Computed values

a Ga dangling bond (backed by three N) with added F near the interface of Al2O3 on Al0.25Ga0.75N(0001) (in the Al0.25Ga0.75N, 0.8 Å away from interface 1 with Al2O3, gallium face (0001)) was studied in hybrid DFT (HSE06) (remark: one site in one model; shallow levels aren't counted; a lower structure may be missing; the passivant also bonds to other atoms), where its stable charge state for EF from EV to EC in Al0.25Ga0.75N equals 0.00 e.